When InSiS3 (space group P-31m) is calculated with LDA, the energy of formation is -0.69 eV per atom.
We ran HSE06 on ZrPd5 (space group Cmmm) and found that its volume is 15.7 Å³ per atom.
We ran PBEsol on Ag5Se (space group P-62m) and found that its volume is 17.3 Å³ per atom.
When RbVCl6 (space group F-43m) is calculated with HSE12, the computed band gap is 2.46 eV.